crystal; symmetry; functional; calculated density [g/cm³]; signed distance to the hull of all other phases (positive above) [meV per atom]; cohesive energy [eV atom⁻¹]
CaLu2Mg2Ti3O12; I41/acd; DFT-r2SCAN; 5.42; 18; 6.55